[TM] TeO2 in Fdd2, (010)-oriented surface, t_film = 10.6 Å (remark: doubtful: it includes the strain energy of another functional's geometry): surface energy = 0.53 J m-2